Computed values

Crystal & Space group & System & Method & Result \\
\hline
Ni$_{4}$AgSn$_{2}$Sb & I4/mmm & - & PET-OMat-S (machine-learned potential) & volume 17.6 Å³/atom \\
SnGe2SiSe8 & P-4 & - & LDA & energy of formation -0.25 eV/atom \\
TiVO4 & I41md & +1% uniaxial strain along [100] & r2SCAN & density of states within about 0.4 eV of the Fermi level 0.276 states/eV per atom; spin polarisation near the Fermi level 99.75 %; largest spin moment on one atom 1.124 μB; uniaxial stress, positive in tension 3.342 GPa \\
Ge$_{5}$Se$_{7}$ & C2/m & - & PBEsol & volume 22.0 Å³/atom \\
Fe$_{3}$IrSi$_{4}$ & R3 & - & LAK & net moment 0.48 μB/atom \\
ordered Ge$_{0.6}$Sn$_{0.4}$Se$_{0.2}$Te$_{0.8}$ & Imm2 & (001) biaxial strain, ε = +1% & r2SCAN & energy relative to the unstrained cell 1.609 meV/atom; mean in-plane stress, positive in tension 0.933 GPa \\
orthorhombic MgSiN$_{2}$ & Pna2$_{1}$ & - & HSE06+BSE & refractive index at 589 nm with excitons 2.151 \\
Ta$_{3}$Ni & Pm$\bar{3}$n & - & EAM (force field) & volume 16.5 Å³/atom \\